Calculated properties

Formula, System, Theory, Remark, Result
In_Al near the a-Al2O3/a-InGa3Zn2O8 interface, "0.0 Å into the amorphous InGa3Zn2O8 from interface 2, at a site bonded to 4 O", HSE06, one site in one model; a metastable level; involves a charge at which the stack's own anions bond to each other; not converged with the cell's size; this method missed its lab check, "E(+2/+1) − E_V, with E_V of amorphous InGa3Zn2O8 1.13 eV; (+2/+1) charge transition level below the CBM of amorphous InGa3Zn2O8 1.73 eV; E(+2/+1) − E_V, with E_V of amorphous Al2O3 0.76 eV; (+2/+1) charge transition level below the CBM of amorphous Al2O3 4.68 eV"
N-decorated O vacancy near the interface of amorphous HfO2 on amorphous InGa3Zn2O8, 1.4 Å into the amorphous InGa3Zn2O8 from interface 1, HSE06, one site in one model; a metastable level; the glass itself may hold the carrier; the defect moves or rebonds away from this site; a nearby site is lower; a lower state of another sort isn't counted; includes a wider rearrangement of the stack; an unsure charge correction; this method missed its lab check, "E(+3/+2) − E_V, with E_V of amorphous InGa3Zn2O8 2.78 eV"